Calculated properties

Crystal, Case, Functional, Remark, Mean high-frequency relative permittivity
monoclinic (P21/c) HfO2 with Si on 12.5% of the cation sites, "stress-free, one quasi-random Hf28Si4O64 cell", r²SCAN+rVV10, not checked against measurements; the monoclinic phase is strongly distorted, 4.42